First-principles data

When a neutral Se vacancy in Mg4TeSe3 (space group R3m) (site 3a at 0 0 0.06, Se-rich) is calculated with r2SCAN+rVV10, the formation enthalpy is 4.59 eV. When Cu vacancy in CuNiSbS3 (space group P212121) (in the growth that favours it most) is calculated with r2SCAN with HSE06 band edges, the defect formation energy of the 0 charge state for EF at the valence band edge is 1.19 eV and the defect formation energy of the -1 charge state for EF at the valence band edge is 1.21 eV. When a hydrogen-site vacancy in NaCaSiO3(OH) (space group P2_1) is calculated with HSE, the (+1/0) defect level above the top of the valence band is 1.24 eV, the (+1/0) defect level below the bottom of the conduction band is 5.05 eV, the (0/-1) defect level above the top of the valence band is 1.37 eV and the (0/-1) defect level below the bottom of the conduction band is 4.93 eV. When phosphorus incorporated on the silicon sublattice in Cu2SiSe3 (space group Cc) is calculated with r2SCAN with HSE06 band edges, the unpaired-electron count n_unp at a net charge of +1 is 0.00, the unpaired-electron count n_unp at a net charge of 0 is 1 and the unpaired-electron count n_unp at a net charge of -1 is 0.00.